According to HISS, the H_i-H_i associate in baddeleyite-type HfO2 (net spin moment: 0 μB for charge +2, 1 μB for charge +1) (remark: one charge is never the lowest (negative U); the pair isn't bound at some charges; such values missed their lab check) has a vertical photoionization energy (electron release from charge +1) of 1.61 eV.